With r²SCAN, we obtain for ScRh$_{3}$Zn$_{2}$ in P-3m1 an absolute value of eQV_zz/h at the zinc nucleus of 1.23 MHz and a frequency of the uppermost Zn NQR line of 0.368 MHz.